Simulation summary

When a cadmium-for-zinc substitution in ZnSc<sub>4</sub> (space group I4/mmm) (1 in 5) is calculated with vdW-DF-cx, the density of states within about 0.4 eV of the Fermi level is 1.524 states/eV per atom.

When Co2Zn2Ga (space group P4/mbm) is calculated with HSE06, the calculated band gap is 0.00 eV.

We ran HSE06 on Al<sub>3</sub>Mn<sub>4</sub>Ta (space group P4/mmm) (remark: doubtful: it includes the strain energy of another functional's geometry) and found that its formation energy is -0.02 eV per atom.

When a ruthenium-for-beryllium substitution in beta-BeO (1 in 16) is calculated with PBEsol (remark: doubtful: the cell isn't fully relaxed), the substitution energy is 9.70 eV.

When a free-standing 2D crystal of GaTe (space group R-3m) (2 layers) is calculated with LDA, the ionization potential is 5.12 eV. Experiment gives GaTe (C2/m) an ionisation energy of 4.95 eV.

We ran HSE06 on ZnAu<sub>5</sub>Pd<sub>2</sub> (space group Pbam) and found that its formation energy is -0.24 eV per atom.

We ran r2SCAN on a (0 1 0)-oriented surface of Au<sub>6</sub>PdMg<sub>2</sub> (space group C2/m) (3.9 Å film) and found that its density of states within about 0.2 eV of the Fermi level is 0.361 states/eV per atom.

When a (1 0 1)-oriented surface of Zn<sub>4</sub>Rh<sub>5</sub>Si (space group P4/mmm) (8.7 Å film) is calculated with PBEsol, the density of states within about 0.2 eV of the Fermi level is 0.657 states/eV per atom.